Q: What does DFT (r2SCAN) give for tetragonal Ca<sub>5</sub>AuIn<sub>4</sub> [P4/mmm]?
A: The perceptual lightness L* is 81, the colour parameter a* is 6, the CIELAB yellow-blue coordinate b* is 4 and the chroma in the CIE L*a*b* colour space is 8.

Q: What does DFT (r2SCAN) give for orthorhombic SrIrCu [Imma]?
A: The perceptual lightness L* is 80, the colour parameter a* is 1, the CIELAB yellow-blue coordinate b* is 3 and the chroma in the CIE L*a*b* colour space is 3.

Task: estimate the DFT (r2SCAN) result for cubic HfMn<sub>4</sub>Ga [F-43m].
Answer: perceptual lightness L* 82, colour parameter a* 0.00, CIELAB yellow-blue coordinate b* 7 and chroma in the CIE L*a*b* colour space 7

Task: estimate the DFT (r2SCAN) result for monoclinic Rh<sub>6</sub>CuZn [C2/m].
Answer: perceptual lightness L* 90, colour parameter a* -1, CIELAB yellow-blue coordinate b* 3 and chroma in the CIE L*a*b* colour space 3

Task: estimate the DFT (r2SCAN) result for orthorhombic LaRu<sub>2</sub>B<sub>2</sub> [Fddd].
Answer: perceptual lightness L* 77, colour parameter a* 0.00, CIELAB yellow-blue coordinate b* 4 and chroma in the CIE L*a*b* colour space 4

Task: estimate the DFT (r2SCAN) result for ZrAgAu6 [C2/m].
Answer: perceptual lightness L* 78, colour parameter a* 0.00, CIELAB yellow-blue coordinate b* -2 and chroma in the CIE L*a*b* colour space 2

Task: estimate the DFT (r2SCAN) result for orthorhombic Ag<sub>2</sub>Zn<sub>4</sub>Al<sub>5</sub> [Pbam].
Answer: perceptual lightness L* 93, colour parameter a* 2, CIELAB yellow-blue coordinate b* 0.00 and chroma in the CIE L*a*b* colour space 2

Task: estimate the DFT (r2SCAN) result for hexagonal TaRu<sub>3</sub> [P-6m2].
Answer: perceptual lightness L* 87, colour parameter a* -1, CIELAB yellow-blue coordinate b* -2 and chroma in the CIE L*a*b* colour space 2

Task: estimate the r²SCAN+rVV10 result for orthorhombic CaLa<sub>4</sub>P<sub>5</sub> [Immm].
Answer: perceptual lightness L* 59, colour parameter a* -1, CIELAB yellow-blue coordinate b* 1 and chroma in the CIE L*a*b* colour space 1

Q: What does DFT (r2SCAN) give for tetragonal Zr<sub>5</sub>PtZn<sub>4</sub> [P4/mmm]?
A: The perceptual lightness L* is 80, the colour parameter a* is -3, the CIELAB yellow-blue coordinate b* is 4 and the chroma in the CIE L*a*b* colour space is 5.

Task: estimate the r²SCAN+rVV10 result for Sn3As [Pmm2].
Answer: perceptual lightness L* 89, colour parameter a* 0.00, CIELAB yellow-blue coordinate b* 0.00 and chroma in the CIE L*a*b* colour space 0.00

Task: estimate the DFT (r2SCAN) result for V6PtAu [Pm-3].
Answer: perceptual lightness L* 84, colour parameter a* -1, CIELAB yellow-blue coordinate b* 3 and chroma in the CIE L*a*b* colour space 3

Q: What does DFT (r2SCAN) give for tetragonal Nb<sub>2</sub>WZn [P4/mmm]?
A: The perceptual lightness L* is 81, the colour parameter a* is 3, the CIELAB yellow-blue coordinate b* is 2 and the chroma in the CIE L*a*b* colour space is 3.

Task: estimate the DFT (r2SCAN) result for tetragonal Nb<sub>2</sub>Pt<sub>9</sub>Ag [P4/mmm].
Answer: perceptual lightness L* 83, colour parameter a* 0.00, CIELAB yellow-blue coordinate b* 0.00 and chroma in the CIE L*a*b* colour space 1

Task: estimate the r²SCAN+rVV10 result for tetragonal CaInP [P4/nmm].
Answer: perceptual lightness L* 64, colour parameter a* 3, CIELAB yellow-blue coordinate b* -1 and chroma in the CIE L*a*b* colour space 3

Q: What does r²SCAN+rVV10 give for LaYC [Pmmn]?
A: The perceptual lightness L* is 70, the colour parameter a* is 1, the CIELAB yellow-blue coordinate b* is -1 and the chroma in the CIE L*a*b* colour space is 2.